We ran MACE-MPA-0 (machine-learned potential) on Co2PdSe4 (P-1) (P-1 order) and found that its formation energy from the elements is -0.3 eV atom⁻¹.
When MgMoSe₄ (P2/c) is calculated with AM05 (remark: doubtful: it includes the strain energy of another functional's geometry), the formation energy from the elements is -0.4 eV atom⁻¹.
When Y2CoGa8 (P4/mmm) is calculated with r²SCAN, the formation energy from the elements is -0.5 eV atom⁻¹.
When La₄Al₃Cd (C2/m) is calculated with GGA-PBEsol, the formation energy from the elements is -0.4 eV atom⁻¹.
We ran r²SCAN on Mg₂Hg₂BeZn₃S₈ (Pm) and found that its formation energy from the elements is -0.9 eV atom⁻¹.
When LaY₄AlO₉ (Cm) is calculated with GGA-PBEsol, the formation energy from the elements is -3.5 eV atom⁻¹.
When TiMoCo₆ (Fm3̄m) is calculated with vdW-DF2, the formation energy from the elements is -0.2 eV atom⁻¹.
When BiSb₃S₂Se₂Te₂ (Cm) is calculated with rev-vdW-DF2, the formation energy from the elements is -0.3 eV atom⁻¹.
We ran TM on W₂CrMn₃ (R3̄m) (remark: doubtful: it includes the strain energy of another functional's geometry) and found that its formation energy from the elements is 0.0 eV atom⁻¹.
We ran vdW-DF3-opt2 on In3Al2Sb3As2 (Cm) (remark: doubtful: it includes the strain energy of another functional's geometry) and found that its formation energy from the elements is -0.2 eV atom⁻¹.
When HfZr₃Sb₂P₂ (P3m1) is calculated with vdW-DF (remark: doubtful: it includes the strain energy of another functional's geometry), the formation energy from the elements is -1.0 eV atom⁻¹.
We ran WC on Hg₅STe₄ (Imm2) (remark: doubtful: it includes the strain energy of another functional's geometry) and found that its formation energy from the elements is -0.2 eV atom⁻¹.